Computed values

| Compound | Space group | Case | Theory | Remark | Drop in ledge energy per repeat length on geometry optimization [meV] |
|---|---|---|---|---|---|
| titanium nitride | Fm$\bar{3}$m, No. 225 | B step (close-packed, with a triangular microfacet) on the N-ended (111) surface, stepped (332) surface, terraces 13.8 Å across, non-reconstructed one-layer step, edge termination of second-lowest PBEsol formation energy with chemical potentials halfway between their limits, most undercoordinated atom N (2 neighbors), N-enriched by 0.33 atoms per repeat length compared with bulk and terraces | GGA-PBEsol | may include a rearrangement that the flat terrace's cell can't make | 206 |